Computed values

formula & symmetry & functional & highest hole effective mass in any crystal direction [m₀] & vertical energy spacing from the valence band edge to the next band below [eV] & smallest vertical gap to the next band up among states near the conduction band edge [eV] & minimum splitting between the top two valence bands near the VBM [eV] & larger of the average electron and hole effective masses [m₀] & contrast between electron and hole directions \\
\hline
Li2BaSrBi2 & P-6m2 & r2SCAN+rVV10 & 0.65 & 0.11 & 0.09 & 0.03 & 0.42 & 22.3 \\